First-principles data

Task: estimate the DFT-r2SCAN result for the point defect P_{i} in Ni3Si in #221 (alternative low-energy site, P coordinated by 8 Ni and 2 Si, 1.01 Å from the nearest ideal Ni position, with host Ni displaced off-lattice).
Answer: minimum P-Ni distance 1.97 Å and minimum P-Si distance 2.29 Å